First-principles data

H-passivated Si(100)-2×1 surface made up of H–Si–Si–H dimers, band of the symmetric C-H stretch of CH3 bonded to C (6 modes per cell) at the reacting site after the step Si-H* + Mo(NtBu)2(NMe2)2 → Si-Mo(NtBu)2(NMe2)* + HNMe2, lateral cell size 1.2 nm²; r2SCAN+rVV10 (remark: the product may have lower forms); harmonic wavenumber of the band's lowest mode 3009 cm-1; harmonic wavenumber of the band's highest mode 3018 cm-1